Calculated properties

Crystal; Symmetry; Functional; Result
Nb6Ru5Pt; C2/m, monoclinic; r2SCAN meta-GGA; "states at the Fermi level per eV per atom of its element (Nb 4d) 0.80; states at the Fermi level per eV per atom of its element (Ru 4d) 0.52; states at the Fermi level per eV per atom of its element (Pt 5d) 0.23"
Ca3AgAu4; P4/mmm, tetragonal; r2SCAN meta-GGA; "states at the Fermi level per eV per atom of its element (Ca 3d) 0.37; states at the Fermi level per eV per atom of its element (Ag 4d) 0.019; states at the Fermi level per eV per atom of its element (Au 5d) 0.037"
SrIn3Sn; Cmcm, orthorhombic; r2SCAN meta-GGA; "states at the Fermi level per eV per atom of its element (Sr 4d) 0.17; states at the Fermi level per eV per atom of its element (In 5s) 0.085; states at the Fermi level per eV per atom of its element (In 5p) 0.21; states at the Fermi level per eV per atom of its element (Sn 5s) 0.085; states at the Fermi level per eV per atom of its element (Sn 5p) 0.19"
Sr2Ru2O7; Fd-3m, cubic; r2SCAN meta-GGA; "states at the Fermi level per eV per atom of its element (Sr 4d) 0.053; states at the Fermi level per eV per atom of its element (Ru 4d) 0.33; states at the Fermi level per eV per atom of its element (O 2p) 0.22"
MgHf2C; P63/mmc; r2SCAN meta-GGA; "states at the Fermi level per eV per atom of its element (Hf 5d) 0.76; states at the Fermi level per eV per atom of its element (C 2p) 0.11"
BaCuAl; P2_13, cubic; r2SCAN meta-GGA; "states at the Fermi level per eV per atom of its element (Ba 5d) 0.31; states at the Fermi level per eV per atom of its element (Cu 3d) 0.029; states at the Fermi level per eV per atom of its element (Al 3p) 0.26"
Y2MnAgC; P4/mmm, tetragonal; r2SCAN meta-GGA; "states at the Fermi level per eV per atom of its element (Y 4d) 0.49; states at the Fermi level per eV per atom of its element (Mn 3d) 0.19; states at the Fermi level per eV per atom of its element (Ag 4d) 0.037; states at the Fermi level per eV per atom of its element (C 2p) 0.053"
Hf4AuC2As; P-6m2, hexagonal; r2SCAN meta-GGA; "states at the Fermi level per eV per atom of its element (Hf 5d) 0.54; states at the Fermi level per eV per atom of its element (Au 5d) 0.090; states at the Fermi level per eV per atom of its element (C 2p) 0.10; states at the Fermi level per eV per atom of its element (As 4s) 0.003; states at the Fermi level per eV per atom of its element (As 4p) 0.26"
Yb3Ag2; P4/mbm, tetragonal; r2SCAN meta-GGA; "states at the Fermi level per eV per atom of its element (Yb 5d) 0.68; states at the Fermi level per eV per atom of its element (Yb 4f) 0.65; states at the Fermi level per eV per atom of its element (Ag 4d) 0.042"
ScNi4Ga; Cmmm, orthorhombic; r2SCAN meta-GGA; "states at the Fermi level per eV per atom of its element (Sc 3d) 0.46; states at the Fermi level per eV per atom of its element (Ni 3d) 0.51; states at the Fermi level per eV per atom of its element (Ga 4s) 0.048; states at the Fermi level per eV per atom of its element (Ga 4p) 0.23"
Y3Pd20P6; Fm-3m, cubic; r2SCAN meta-GGA; "states at the Fermi level per eV per atom of its element (Y 4d) 0.50; states at the Fermi level per eV per atom of its element (Pd 4d) 0.27; states at the Fermi level per eV per atom of its element (P 3p) 0.40"
Y6CSe2S3; C2/m, monoclinic; r2SCAN meta-GGA; "states at the Fermi level per eV per atom of its element (Y 4d) 0.39; states at the Fermi level per eV per atom of its element (C 2p) 0.068; states at the Fermi level per eV per atom of its element (Se 4p) 0.046; states at the Fermi level per eV per atom of its element (S 3p) 0.045"
Li3Cd2PtO6; C2/m; r2SCAN meta-GGA; "states at the Fermi level per eV per atom of its element (Cd 4d) 0.051; states at the Fermi level per eV per atom of its element (Pt 5d) 1.45; states at the Fermi level per eV per atom of its element (O 2p) 0.42"
Pt12GaSn3; P4/mmm, tetragonal; r2SCAN meta-GGA; "states at the Fermi level per eV per atom of its element (Pt 5d) 0.45; states at the Fermi level per eV per atom of its element (Ga 4s) 0.00; states at the Fermi level per eV per atom of its element (Ga 4p) 0.022; states at the Fermi level per eV per atom of its element (Sn 5s) 0.00; states at the Fermi level per eV per atom of its element (Sn 5p) 0.036"
MgNiSn3; Cmmm, orthorhombic; r2SCAN meta-GGA; "states at the Fermi level per eV per atom of its element (Ni 3d) 0.37; states at the Fermi level per eV per atom of its element (Sn 5s) 0.052; states at the Fermi level per eV per atom of its element (Sn 5p) 0.29"
Zr2Rh3Zn2; C2/m, monoclinic; r2SCAN meta-GGA; "states at the Fermi level per eV per atom of its element (Zr 4d) 0.49; states at the Fermi level per eV per atom of its element (Rh 4d) 0.26; states at the Fermi level per eV per atom of its element (Zn 3d) 0.008"
La5Zn2O2; Ima2; r2SCAN+rVV10; "states at the Fermi level per eV per atom of its element (La 5d) 0.70; states at the Fermi level per eV per atom of its element (La 4f) 0.081; states at the Fermi level per eV per atom of its element (Zn 3d) 0.010; states at the Fermi level per eV per atom of its element (O 2p) 0.024"
Y2Au3Ga5; P-4m2; r2SCAN meta-GGA; "states at the Fermi level per eV per atom of its element (Y 4d) 0.63; states at the Fermi level per eV per atom of its element (Au 5d) 0.084; states at the Fermi level per eV per atom of its element (Ga 4s) 0.034; states at the Fermi level per eV per atom of its element (Ga 4p) 0.27"
ZrIr2Si2; P4/nmm, tetragonal; r2SCAN meta-GGA; "states at the Fermi level per eV per atom of its element (Zr 4d) 1.39; states at the Fermi level per eV per atom of its element (Ir 5d) 0.33; states at the Fermi level per eV per atom of its element (Si 3p) 0.19"
SrZn2Sb2; Amm2; r2SCAN+rVV10; "states at the Fermi level per eV per atom of its element (Sr 4d) 0.039; states at the Fermi level per eV per atom of its element (Zn 3d) 0.005; states at the Fermi level per eV per atom of its element (Sb 5s) 0.00; states at the Fermi level per eV per atom of its element (Sb 5p) 0.15"
Ni2PtS4; Imma, orthorhombic; r2SCAN meta-GGA; "states at the Fermi level per eV per atom of its element (Ni 3d) 0.57; states at the Fermi level per eV per atom of its element (Pt 5d) 0.11; states at the Fermi level per eV per atom of its element (S 3p) 0.24"
Sr2Au4GaSi3; P-4m2, tetragonal; r2SCAN meta-GGA; "states at the Fermi level per eV per atom of its element (Sr 4d) 0.38; states at the Fermi level per eV per atom of its element (Au 5d) 0.12; states at the Fermi level per eV per atom of its element (Ga 4s) 0.12; states at the Fermi level per eV per atom of its element (Ga 4p) 0.38; states at the Fermi level per eV per atom of its element (Si 3p) 0.47"
CoIn6Bi2; P-62m, hexagonal; r2SCAN+rVV10; "states at the Fermi level per eV per atom of its element (Co 3d) 1.16; states at the Fermi level per eV per atom of its element (In 5s) 0.13; states at the Fermi level per eV per atom of its element (In 5p) 0.27; states at the Fermi level per eV per atom of its element (Bi 6s) 0.066; states at the Fermi level per eV per atom of its element (Bi 6p) 0.42"
Sc2ZrRu5B2; P4/mbm, tetragonal; r2SCAN meta-GGA; "states at the Fermi level per eV per atom of its element (Sc 3d) 0.34; states at the Fermi level per eV per atom of its element (Zr 4d) 0.34; states at the Fermi level per eV per atom of its element (Ru 4d) 0.83; states at the Fermi level per eV per atom of its element (B 2p) 0.19"
alpha-Sn; Fd-3m, cubic; r2SCAN meta-GGA; "states at the Fermi level per eV per atom of its element (Sn 5s) 0.001; states at the Fermi level per eV per atom of its element (Sn 5p) 0.014"
BaPt2SbAs; P2_1/m, monoclinic; r2SCAN meta-GGA; "states at the Fermi level per eV per atom of its element (Ba 5d) 0.40; states at the Fermi level per eV per atom of its element (Pt 5d) 0.39; states at the Fermi level per eV per atom of its element (Sb 5s) 0.036; states at the Fermi level per eV per atom of its element (Sb 5p) 0.58; states at the Fermi level per eV per atom of its element (As 4s) 0.068; states at the Fermi level per eV per atom of its element (As 4p) 0.39"
WMn2; P6_3/mmc, hexagonal; r2SCAN meta-GGA; "states at the Fermi level per eV per atom of its element (W 5d) 0.66; states at the Fermi level per eV per atom of its element (Mn 3d) 0.63"
TiCu4ZnAl2; I4_1/amd, tetragonal; r2SCAN meta-GGA; "states at the Fermi level per eV per atom of its element (Ti 3d) 0.63; states at the Fermi level per eV per atom of its element (Cu 3d) 0.052; states at the Fermi level per eV per atom of its element (Zn 3d) 0.006; states at the Fermi level per eV per atom of its element (Al 3p) 0.13"
CrZr3S6; R-3, rhombohedral; r2SCAN meta-GGA; "states at the Fermi level per eV per atom of its element (Cr 3d) 0.29; states at the Fermi level per eV per atom of its element (Zr 4d) 0.61; states at the Fermi level per eV per atom of its element (S 3p) 0.081"
MoNi5Pt6; Immm, orthorhombic; r2SCAN meta-GGA; "states at the Fermi level per eV per atom of its element (Mo 4d) 0.52; states at the Fermi level per eV per atom of its element (Ni 3d) 0.87; states at the Fermi level per eV per atom of its element (Pt 5d) 0.46"
AuCrTe4; P2/m, monoclinic; r2SCAN+rVV10; "states at the Fermi level per eV per atom of its element (Au 5d) 0.040; states at the Fermi level per eV per atom of its element (Cr 3d) 0.069; states at the Fermi level per eV per atom of its element (Te 5s) 0.004; states at the Fermi level per eV per atom of its element (Te 5p) 0.068"
BaRh2Bi2; P21/m; r2SCAN+rVV10; "states at the Fermi level per eV per atom of its element (Ba 5d) 0.36; states at the Fermi level per eV per atom of its element (Rh 4d) 0.64; states at the Fermi level per eV per atom of its element (Bi 6s) 0.042; states at the Fermi level per eV per atom of its element (Bi 6p) 0.42"